Computed values

Compound	Symmetry	Functional	ωp,intra [eV]
ThTe3	Cmcm	r2SCAN+rVV10, from the optical spectrum	4.89